CoNiPBr (P3m1) was studied in LDA, where its magnetic moment equals 0.49 Bohr magnetons per atom.

PdCo$_{3}$ (Cmmm, no. 65) was studied in TPSS, where its magnetic moment equals 1.42 Bohr magnetons per atom.

A two-dimensional (2D) nanosheet of V$_{2}$S$_{3}$Se was studied in LDA, where its magnetic moment equals 0.05 Bohr magnetons per atom.

MnP$_{3}$O$_{9}$ (Cc, no. 9) was studied in r2SCAN, where its magnetic moment equals 0.31 Bohr magnetons per atom.

CoPd$_{4}$C (P2$_{1}$/c, no. 14) was studied in PBE, where its magnetic moment equals 0.21 Bohr magnetons per atom.

Within PBE+U, SrCuNiF$_{6}$ (P-31c, no. 163) is found to have a magnetic moment of 0.11 Bohr magnetons per atom.

Within PBEsol, ScHfCo2 (Pm-3m) (remark: doubtful) is found to have a magnetic moment of 0.20 Bohr magnetons per atom.

Sr$_{2}$ZrRuO$_{6}$ (C2/m, no. 12) (+0.75% uniaxial deformation along [100]) was studied in PBE, where its magnetic moment equals 0.20 Bohr magnetons per atom.